{"compound": "rutile MgF2", "space_group": "P42/mnm", "method": "HSE06 hybrid DFT", "theoretical electronic band gap [eV]": 9.54, "experiment": "band gap = 12.0 eV"}
{"compound": "ZnNb₂S₄", "space_group": "F4̄3m, cubic", "method": "r2SCAN meta-GGA", "average volume per atom [Å^3/atom]": 19.1}
{"compound": "ThAu₃", "space_group": "P6₃/mmc, hexagonal", "method": "r2SCAN meta-GGA", "room-temperature resistivity [μΩ·cm]": 43.9}
{"compound": "AlSiSe3", "space_group": "P-31m", "system": "temperature: 300", "method": "r2SCAN+D4", "vdW-corrected r2SCAN phonon thermal conductivity κ_ph in the direction of best heat conduction at room temperature [W/mK]": 10.9, "lattice thermal conductivity anisotropy κ_max/κ_min at room temperature (dispersion-corrected r2SCAN)": 8.1, "Tr(κ_L)/3 of the isotopically pure material at room temperature (BTE, r2SCAN functional) [W/mK]": 7.91, "average frequency-normalised phonon broadening at room temperature from r2SCAN including dispersion interactions [%]": 1.9, "4-phonon to total scattering rate ratio for heat-carrying modes (phonon BTE, r2SCAN, 300 K) [%]": 4, "phonon mean free path at 50% cumulative lattice thermal conductivity at room temperature (BTE, r2SCAN) [nm]": 55.2}